Within RPBE, Si substituting for Al at the Σ11 (113)[1-10] symmetric tilt grain boundary in L12 Al3Sc (0.9 solute atoms per nm²) (remark: not checked against measurements) is found to have an E_seg at the most stable site vs. the same site type in bulk Al3Sc (negative if bound) of -0.29 eV.